Simulation summary

amorphous InGaZnO4, O atom (bonded to 1 In, 1 Ga and 2 Zn; to 1 In, 2 Ga and 1 Zn without the defect; 3.52 Å from the defect) at an O vacancy holding two H (charge +2; as one H on metal and a hydroxyl; the missing O was bonded to 2 In and 1 Zn; nearest metals In at 2.0 Å, In at 2.3 Å, Zn at 2.7 Å, Ga at 3.4 Å and Ga at 3.6 Å) by r2SCAN (remark: such values missed their lab check; a learned potential made the glass; the structure isn't a minimum in HSE06) → quadrupole coupling C_Q of ¹⁷O -2.68 MHz, field-gradient asymmetry η 0.79